ordered PbS0.125Se0.875 (Pmmm, No. 47) | r2SCAN+rVV10 | cell volume per atom 28.5 Å³ per atom
Cu3CSe (Amm2, No. 38), +0.8% uniaxial strain along [010] | DFT (PBE) | cell volume per atom 13.1 Å³ per atom
CsCr3TaO9 (Pmn21, No. 31) | PBE+U | a-axis lattice constant 3.947 angstrom | unit-cell parameter b 6.269 angstrom | lattice parameter c 14.91 angstrom
Fe3Co (Cmmm, No. 65), +1.5% uniaxial strain along [001] | DFT-LDA (remark: doubtful) | near-Fermi-level density of states (DOS, window half-width ≈ 0.2 eV) 1.309 states/eV per atom
ZnSiO3 (C2/m) | MACE-MPA-0+D3(BJ) (machine-learned potential) | wavenumber of the lowest-lying optical phonon at the Brillouin zone centre (negative if imaginary) 89.84 cm-1
ordered InSe0.5S0.5 (P-3m1, No. 164), -4.5% biaxial strain in the (0001) plane | hybrid DFT (HSE06) | calculated smallest valence-to-conduction band gap at the same k-point 2.031 eV
In3Al3P2Sb4 (P3m1, No. 156) | MACE-MPA-0 (machine-learned potential) | cell volume per atom 29.5 Å³ per atom
BaMoSe4 (I41/a) | WC | effective mass of electrons 1.05 mₑ